crystal & system & functional & κ$_{L}$ [W/m·K] & phonon thermal conductivity of the isotopically pure crystal [W/m·K] & lattice contribution to the thermal conductivity with 100 nm grains [W/m·K] & lattice thermal diffusivity [mm²/s] & ρc_v [MJ/(m³ K)] & heat-capacity-weighted anharmonic phonon linewidth as a percentage of frequency \\
\hline
β-barium metaphosphate & evaluated at temperature T = 300 K & r2SCAN meta-GGA & 1.7 & 1.7 & 1.5 & 0.88 & 1.92 & 2.1 \\